DFT results

Q: What does r²SCAN+rVV10 give for K2B3C3 (P321, trigonal)?
A: The mass density is 1.35 g/cm^3, the cohesive energy of the solid is 5.40 eV per atom and the density of states at the Fermi energy is 0.458 per eV per atom.

Q: What does r²SCAN give for HfNbC2 (R-3m)?
A: The mass density is 10.38 g/cm^3, the ΔE vs. competing phases is -5 meV/atom, the cohesive energy of the solid is 7.90 eV per atom and the density of states at the Fermi energy is 0.31 per eV per atom.

Q: What does r²SCAN give for Sc2Zr17Cu6Ga3Si25S4 (Amm2, orthorhombic)?
A: The mass density is 5.37 g/cm^3, the ΔE vs. competing phases is 44 meV/atom, the cohesive energy of the solid is 5.46 eV per atom and the density of states at the Fermi energy is 0.26 per eV per atom.

Q: What does r²SCAN give for Mg2FeTi3N6 (P21/m, monoclinic)?
A: The mass density is 4.75 g/cm^3, the ΔE vs. competing phases is 19 meV/atom, the cohesive energy of the solid is 5.62 eV per atom and the density of states at the Fermi energy is 0.11 per eV per atom.

Q: What does r²SCAN give for LiPa3O8 (Pm-3m, cubic)?
A: The mass density is 9.13 g/cm^3 and the cohesive energy of the solid is 7.32 eV per atom.

Task: estimate the r²SCAN result for NiHg2O (R3m, rhombohedral).
Answer: mass density 11.59 g/cm^3, cohesive energy of the solid 2.46 eV per atom and density of states at the Fermi energy 0.14 per eV per atom

Task: estimate the r²SCAN result for NaMn4B4 (P42/n, tetragonal).
Answer: mass density 4.76 g/cm^3, ΔE vs. competing phases 294 meV/atom, cohesive energy of the solid 4.41 eV per atom and density of states at the Fermi energy 0.31 per eV per atom

Task: estimate the r²SCAN result for La3NiGeS7 (P1, triclinic).
Answer: mass density 4.67 g/cm^3, ΔE vs. competing phases 15 meV/atom and cohesive energy of the solid 5.18 eV per atom